First-principles data

transition-state theory on ωB97M-V//r²SCAN+rVV10 with a CCSD(T) cluster correction predicts that the reaction O-SiMe3* + SiCl4 → O-SiCl3* + SiMe3Cl (inhibitor's displacement; following O-H* + SiMe3(NMe2) → O-SiMe3* + HNMe2; the grafted Si is bonded to one O of the surface) on α-cristobalite SiO2(101) with 4.9 single silanols per nm² (1.63 nm² cell) (remark: not checked against measurements) has a log10(rate/s⁻¹) per free site from the gas at 1 Torr, 100 °C of -35.0, a log10(rate/s⁻¹) per free site from the gas at 1 Torr, 200 °C of -27.8, a log10(rate/s⁻¹) per free site from the gas at 1 Torr, 300 °C of -23.0, a log10(rate/s⁻¹) per free site from the gas at 1 Torr, 400 °C of -19.6, a log10[k(100 °C)/s⁻¹], starting from the adsorbed state of -29.8 and a log10[k(200 °C)/s⁻¹], starting from the adsorbed state of -21.3.
transition-state theory on HSE06-D3(BJ)//r²SCAN+rVV10 predicts that the reaction SiHCl3(g) → SiHCl2* + Cl* (dissociative adsorption) at the two atoms of one dimer (bare Si and bare Si) on otherwise H-saturated Si(001)(2×1) (surface cell area 2.36 nm²) (remark: r2SCAN+rVV10 missed its lab check on barriers) has a log10(rate/s⁻¹) per free site from the gas at 1 Torr, 400 °C of 3.5, a log10(rate/s⁻¹) per free site from the gas at 1 Torr, 600 °C of 3.0, a log10(rate/s⁻¹) per free site from the gas at 1 Torr, 800 °C of 2.8, a log10(rate/s⁻¹) per free site from the gas at 1 Torr, 1000 °C of 2.6, a log10[k(400 °C)/s⁻¹], starting from the adsorbed state of 10.8 and a log10[k(600 °C)/s⁻¹], starting from the adsorbed state of 11.0.
transition-state theory on HSE06-D3(BJ)//r²SCAN+rVV10 predicts that the etch step (*Ge)2(*SiF)GeF + HF(g) → (*Ge)2GeF2 + *SiHF (HF breaking the Ge-Si dimer bond) on Si0.5Ge0.5(100)-(2×1), with one F on each dimer atom (1.22 nm² cell) (remark: r2SCAN+rVV10 missed its lab check on barriers; one random arrangement of the alloy) has a log10(rate/s⁻¹) per free site, from the gas at 1 Torr and 25 °C of -17.7, a log10(rate/s⁻¹) per free site, from the gas at 1 Torr and 250 °C of -8.8, a log10(rate/s⁻¹) per free site, from the gas at 1 Torr and 600 °C of -3.9, a log10 of the kinetic constant in s⁻¹ for the adsorbed molecule passing over the barrier at 25 °C of -12.5, a log10 of the kinetic constant in s⁻¹ for the adsorbed molecule passing over the barrier at 250 °C of -1.5 and a log10 of the kinetic constant in s⁻¹ for the adsorbed molecule passing over the barrier at 600 °C of 4.3.